Computed values

| compound | space group | system | method | remark | result |
|---|---|---|---|---|---|
| AuTa3 | P4/mmm | Vac(Au)^×, 32-site supercell | DFT (PBEsol) | - | electronic DOS in a window of about ±0.4 eV centered on the Fermi energy 0.879 states/eV per atom |
| Ga12TiY3 | P4/mmm | Ga(i)^×, 32-site supercell | HSEsol | - | electronic DOS in a window of about ±0.4 eV centered on the Fermi energy 0.336 states/eV per atom |
| GaGeNi2O6 | R3 | - | OFR2 | - | electronic DOS in a window of about ±0.4 eV centered on the Fermi energy 0.222 states/eV per atom; spin polarization ratio near the Fermi energy 99.65 %; largest on-site spin moment 1.261 μ_B |
| AgGaPt2 | P4/mmm | Ag(Ga)^×, 32-site supercell | DFT (PBEsol) | - | electronic DOS in a window of about ±0.4 eV centered on the Fermi energy 0.268 states/eV per atom |
| As2BaSb | C2/m | - | HSE06 hybrid DFT | - | electronic DOS in a window of about ±0.4 eV centered on the Fermi energy 0.044 states/eV per atom |
| Ag9In5 | P3m1 | Al substituting for In (site 2 of 5), 6.67% Al | DFT (PBEsol) | - | electronic DOS in a window of about ±0.4 eV centered on the Fermi energy 0.325 states/eV per atom |
| Ge6Mo2NbSi2W | Imm2 | - | r2SCAN meta-GGA | - | electronic DOS in a window of about ±0.4 eV centered on the Fermi energy 0.276 states/eV per atom; WMoSiGe3–NbMoSiGe3 mixing energy (Amm2 endmembers as reference) 1.084 meV per atom |
| CuIrSc2 | Fm-3m | Sc(Ir)^×, 32-site supercell | vdW-DF3-opt2 | - | electronic DOS in a window of about ±0.4 eV centered on the Fermi energy 0.662 states/eV per atom |
| AuNb2V | P4/mmm | Ta(Nb), x_Ta = 6.25% | DFT (PBEsol) | - | electronic DOS in a window of about ±0.4 eV centered on the Fermi energy 0.944 states/eV per atom |
| CoHf2V3 | R-3m | - | rev-vdW-DF2 | doubtful: the average over energy may be far from the value at the Fermi level itself, and can even change the other way | electronic DOS in a window of about ±0.4 eV centered on the Fermi energy 1.070 states/eV per atom |
| CHfNTa | P3m1 | B(C), 1 out of 9 | DFT (PBEsol) | - | electronic DOS in a window of about ±0.4 eV centered on the Fermi energy 0.203 states/eV per atom |
| AlCu2Pt | P4/mmm | Pt(Cu)^×, 32-site supercell | DFT (PBEsol) | - | electronic DOS in a window of about ±0.4 eV centered on the Fermi energy 0.344 states/eV per atom |
| Ta2W3 | P4/mmm | vanadium incorporated on the W sublattice (site 3 of 4), 1 out of 24 | r2SCAN meta-GGA | - | electronic DOS in a window of about ±0.4 eV centered on the Fermi energy 0.626 states/eV per atom |
| 1T'-tantalum ditelluride | C2/m | As(Te) (site 2 of 3), 1 out of 18 | r2SCAN meta-GGA | doubtful: the cells may differ in a second way, such as a distortion that only some of them made, so their differences needn't come from the stated change | electronic DOS in a window of about ±0.4 eV centered on the Fermi energy 0.371 states/eV per atom |
| MnPd14Ga | P4/mmm | - | r2SCAN meta-GGA | - | electronic DOS in a window of about ±0.4 eV centered on the Fermi energy 1.038 states/eV per atom; spin polarization ratio near the Fermi energy -10.01 %; largest on-site spin moment 4.124 μ_B |
| Al3Cu8Ru | P3m1 | - | r2SCAN+SOC | - | electronic DOS in a window of about ±0.4 eV centered on the Fermi energy 0.346 states/eV per atom |
| Pd3Se8 | R-3 | neutral H interstitial, 44-atom cell | DFT (PBEsol) | - | electronic DOS in a window of about ±0.4 eV centered on the Fermi energy 0.473 states/eV per atom |
| RuCo4Ni3 | Pmmm | neutral Co-on-Ru antisite, 32-atom cell | DFT (PBEsol) | - | electronic DOS in a window of about ±0.4 eV centered on the Fermi energy 1.333 states/eV per atom; spin polarization ratio near the Fermi energy -36.60 %; cell spin magnetic moment 34.47 μ_B; largest on-site spin moment 1.775 μ_B |
| Ga3Pt4SiSr2 | C222 | Zn(Ga) (4-fold site), 1 out of 9 | SOGGA | - | electronic DOS in a window of about ±0.4 eV centered on the Fermi energy 0.443 states/eV per atom |
| CuGa2Ir4Ni | P4/mmm | Pt(Ni), 1 out of 4 | r2SCAN meta-GGA | - | electronic DOS in a window of about ±0.4 eV centered on the Fermi energy 0.648 states/eV per atom; spin polarization ratio near the Fermi energy -14.84 %; cell spin magnetic moment 7.478 μ_B; largest on-site spin moment 1.219 μ_B |
| Ni9SbTi2 | P4/mmm | B(i)^×, 48-site supercell | HSE06 hybrid DFT | - | electronic DOS in a window of about ±0.4 eV centered on the Fermi energy 0.325 states/eV per atom |
| Al9SrY2 | R-3m | - | HSE06 hybrid DFT | - | electronic DOS in a window of about ±0.4 eV centered on the Fermi energy 0.365 states/eV per atom |
| InMg2Ni3 | P63/mmc | Vac(Ni)^×, 36-site supercell | r2SCAN meta-GGA | - | electronic DOS in a window of about ±0.4 eV centered on the Fermi energy 0.658 states/eV per atom |
| N5TaTi2W2 | P3m1 | - | SG4 | - | electronic DOS in a window of about ±0.4 eV centered on the Fermi energy 0.436 states/eV per atom |